{"formula": "surface-hydroxylated m-ZrO2(-111) (4.5 OH_br/nm²)", "case": "surface O atom (bonded to 3 Zr; 1.8 Å below the surface's top heavy atom; one of 3 alike)", "xc": "r2SCAN+rVV10", "length of the shortest oxygen–zirconium bond [Å]": 2.05, "distance from O to its farthest bonded Zr neighbor [Å]": 2.15}